First-principles data

We ran r2SCAN meta-GGA on ScAlN₂ (P4/mmm) (+1% (110) biaxial strain) and found that its calculated smallest direct gap is 1.181 eV.
Experiment gives unstrained SrS (NaCl structure, Fm-3m) a smallest direct gap of 4.83 eV (2 K, at X). We ran HSE03 on NaCl-type SrS (uniaxial strain ∥ [001]: +2%) and found that its calculated smallest direct gap is 3.754 eV.
When TiSn₂SiO₈ (P3m1) (2 GPa) is calculated with HSEsol, the calculated smallest direct gap is 4.995 eV.
When unstrained HfO2 (phase not stated) is measured, the smallest direct gap is 5.9 eV. When cotunnite HfO₂ (-1% (010) biaxial strain) is calculated with HSE06@PBE, the calculated smallest direct gap is 5.348 eV.